{"formula": "interstitial O in amorphous In-Ga-Zn oxide (In:Ga:Zn = 1:3:6)", "case": "mean over 3 sites with 1 Ga + 3 Zn around the defect's anion", "xc": "HSE06", "remark": "a learned potential made the glass; not checked against measurements; it may sooner change its charge at some sites; a lower hop is often missed", "lowest single-hop barrier (charge -2, the spare oxide ion moves on) [eV]": 0.45}